DFT results

DFT (r2SCAN) predicts that Ta₂NbAg₆ in R3̄m, rhombohedral has a cell volume per atom of 17.1 A^3/atom. DFT-PBEsol predicts that Ta2Nb2As7P in P1 has a G_VRH of 103.4 GPa, a Young's modulus (Voigt–Reuss–Hill average) of 251.0 GPa, a largest normal-mode wavenumber at the simulation cell's Brillouin-zone center of 348.6 cm^-1, a formation energy referenced to the Cm phases of TaNbAs₄ and TaNbP₄ of 6.947 meV/atom, a ν_H of 0.214 and a v_L (polycrystal) of 5.688 km s⁻¹. DFT (r2SCAN) predicts that In_Si in B2 iron monosilicide (sublattice concentration 1/16) has a substitution energy of 2.82 eV. hybrid DFT (HSE06) gives Nb_Ta in Ba₃Ta₄O₁₂ in Im3̄m, cubic (sublattice concentration 1/8) a substitution energy of 0.35 eV. PET-OMat-S (machine-learned potential) predicts that Cd₂Ge₂PBi₃ in C2, monoclinic has a heat of formation of 0.11 eV atom⁻¹. hybrid DFT (HSE06) predicts that the (010) facet of BaAu₂GeTe₄ in I222, orthorhombic (15.9 Å thick film) has an ionization energy of 5.69 eV. HSE03 predicts that Nb2VWC3 in R3m has a near-Fermi-level density of states (DOS, window half-width ≈ 0.4 eV) of 0.307 states/eV per atom. optB88-vdW gives Vac_Sn× (site 3 of 5) in CdSn₇O₈ in Amm2, orthorhombic (pure-element reservoirs, 32-atom supercell) (remark: doubtful: it includes the strain energy of another functional's geometry) a defect formation enthalpy ΔH_f of 2.52 eV.